Within rev-vdW-DF2, hexagonal GST-147 (+2% biaxial strain in the (0001) plane) is found to have a lattice parameter along the a axis of 4.396 angstrom, a c-axis lattice parameter of 23.09 angstrom, a mass density of 6.242 g/cc, an avg. NN distance rNN of 3.056 angstrom, a shortest bond length from Sb to its first coordination sphere of 3.046 angstrom and a longest Sb bond length in the first coordination shell of 3.213 angstrom. When unstrained GeSb4Te7 (hexagonal, P-3m1) is measured, a = 4.21, c = 23.65 Å. When unstrained GeSb4Te7 (trigonal, P-3m1) is measured, the density is 6.503 g/cm³ (calculated from lattice parameters). Within r2SCAN meta-GGA, hcp tin (P6₃/mmc) is found to have a lowest q = 0 optical phonon frequency ν_opt (minus sign if imaginary) of 12.08 cm-1. YNbO₄ (yttrium niobate) (Cmmm) was studied in LAK, where its bulk modulus K equals 180 GPa. Ir3Te5Se (Cm) (-0.8% biaxial strain in the (010) plane) was studied in LAK, where its DOS within ~0.2 eV of EF equals 0.184 states/eV per atom, its E(ε) − E(0) equals 1.838 meV/atom and its average in-plane normal stress (+ tensile, − compressive) equals -1.489 GPa. Within PBE0, HfSnSSe₃ (P3m1) (-2% biaxial strain in the (0001) plane) is found to have a theoretical Eg of 1.5 eV. Within rev-vdW-DF2, Cu2AsCl (P4mm) is found to have a DOS within ~0.2 eV of EF of 0.323 states/eV per atom and an average Fermi velocity of 4.903 10⁵ m/s. Within DFT-LDA, Mg₂Hg₄S₃Te₃ (P3m1) (remark: doubtful: it includes the strain energy of another functional's geometry) is found to have a formation energy per atom of -0.5 eV atom⁻¹. Within PBE+D3, Ba₂CaSi₆ (P3̄m1) is found to have a DOS within ~0.2 eV of EF of 0.292 states/eV per atom.